Calculated properties

free-standing (001) slab of polar orthorhombic (Pca21) HfO2 with 6 cation layers, polar axis c, 1×2 cell, with 2 × (OH⁻ added on the positive face and H⁺ added on the negative face), doped with 1 Ba for Hf and 1 O vacancy per 52 Å² cell, dopants in the middle layers by LDA on r²SCAN+rVV10 geometries (remark: not checked against measurements; the doped film is only metastable; includes a lasting rearrangement of the host) -> solution energy (taking up rock-salt BaO and giving off monoclinic HfO2) 0.331 eV per Ba